Computed values

Q: What does GGA-PBEsol give for the (100) surface of Hf4CN in Cmmm (7.6 Å film)?
A: The D(E) averaged from about 0.2 eV below to about 0.2 eV above EF is 0.822 states/eV per atom.

Q: What does GGA-PBEsol give for the (001) facet of B1 manganous oxide (film thickness 6.5 Å) (remark: not the ground state)?
A: The D(E) averaged from about 0.2 eV below to about 0.2 eV above EF is 0.371 states/eV per atom, the spin polarization around the Fermi energy is 17.05 % and the maximum local spin moment is 4.264 Bohr magnetons.